Computed values

| crystal | system | method | remark | result |
|---|---|---|---|---|
| a-SiO2 slab with 4.1 surface OH per nm² | reaction O-H* + HfCp(OMe)3 → O-Hf(C5H5)(OMe)2* + MeOH (HfCp(OMe)3 = (cyclopentadienyl)trimethoxohafnium) at a full inhibitor layer of (dimethylamino)trimethylsilane (bound by SiMe3(NMe2) + H* → SiC3H9* + C2H7N; 2.8 per nm²), less one molecule per cell,, A = 1.45 nm² per cell | r2SCAN+rVV10 | one patch of a glass that a learned potential made; the slab has a lower form | smaller reactive H-O separation at the transition state 1.10 Å; longer forming-or-breaking H-O distance at the TS 1.34 Å; smaller reactive Hf-O separation at the transition state 2.11 Å; longer forming-or-breaking Hf-O distance at the TS 2.34 Å |
| amorphous Si3N4 with 4.3 NH2 and 4.3 NH per nm² | reaction N-H* + Hf(OiPr)4 → N-Hf(OiPr)3* + iPrOH (Hf(OiPr)4 = tetraisopropoxohafnium) at a full inhibitor layer of acetic acid (bound by AcOH + NH2* → C2H3O2* + NH3; 4.3 per nm²), less one molecule per cell,, 1.16 nm² cell | r2SCAN+rVV10 | one patch of a glass that a learned potential made; the slab has a lower form | H–O distance between the reacting atoms in the transition state 1.14 Å; Hf–N distance between the reacting atoms in the transition state 2.58 Å; N–H distance between the reacting atoms in the transition state 1.42 Å; Hf–O distance between the reacting atoms in the transition state 2.15 Å |
| a-Al2O3 slab with 7.2 surface OH per nm² | reaction O-H* + AlMe2(OiPr) → O-AlMe2* + iPrOH (AlMe2(OiPr) = isopropoxodimethylaluminium) at a full inhibitor layer of bis(dimethylamino)dimethylsilane (bound by SiMe2(NMe2)2 + H* → SiC4H12N* + C2H7N; 1.8 per nm²), less one molecule per cell,, A = 1.11 nm² per cell | r2SCAN+rVV10 | one patch of a glass that a learned potential made; the slab has a lower form | minimum reacting H-O separation at the transition state among 4 1.00 Å; TS H–O distance (reacting, longest of 4) 1.61 Å; smaller reactive Al-O separation at the transition state 1.78 Å; longer forming-or-breaking Al-O distance at the TS 1.91 Å |